At the the study of a defect (r2SCAN, against HSE06's band edges) level, the Na_{i} defect in BaSrO2 (No. 166) shows a defect's formation energy in mid-gap, under the growth that favours it of 0.77 eV and an interstitial's formation energy in mid-gap, from its element of 0.77 eV.
At the the study of a defect (r2SCAN+rVV10, against HSE06's band edges, with one trapped carrier's self-interaction removed) level, the N_{Te} defect in Mg2TeSe (No. 160) shows a defect's formation energy in mid-gap, under the growth that favours it of 1.11 eV.
At the the study of a defect (r2SCAN+rVV10, against HSE06's band edges) level, interstitial Mn in Cu2ZnGeTe3S (Cm) shows a defect's formation energy in mid-gap, under the growth that favours it of 1.78 eV and an interstitial's formation energy in mid-gap, from its element of 0.59 eV.
According to the study of a defect (r2SCAN+rVV10, against HSE06's band edges), the S_{i} defect in BiSbTe3 (No. 10) has a defect's formation energy in mid-gap, under the growth that favours it of 1.48 eV and an interstitial's formation energy in mid-gap, from its element of 1.12 eV.
According to the study of a defect (r2SCAN, against HSE06's band edges), interstitial Au in perovskite YGaO3 (Pnma) has a defect's formation energy in mid-gap, under the growth that favours it of 6.99 eV and an interstitial's formation energy in mid-gap, from its element of 6.99 eV.
According to the study of a defect (r2SCAN, against HSE06's band edges), the Al_{i} defect in ilmenite-type ZnTiO3 has a defect's formation energy in mid-gap, under the growth that favours it of -0.51 eV and an interstitial's formation energy in mid-gap, from its element of -4.11 eV.
At the the study of a defect (r2SCAN, against HSE06's band edges) level, the Sn_{As} defect in Be2Si2As3P (No. 5) shows a defect's formation energy in mid-gap, under the growth that favours it of 1.68 eV.
At the the study of a defect (r2SCAN+rVV10, against HSE06's band edges) level, interstitial Cu in Cd5TeSe4 (P3m1) shows a defect's formation energy in mid-gap, under the growth that favours it of 0.79 eV and an interstitial's formation energy in mid-gap, from its element of 0.79 eV.